DFT results

hexagonal V₅Ni [P6₃/mmc, #194], +5.4% shear deformation between [11̄00] and [0001] by DFT-r2SCAN => mean distance to the nearest neighbour 2.466 Å, shortest distance from V to its first shell of neighbours 2.320 Å, longest distance from V to its first shell of neighbours 3.101 Å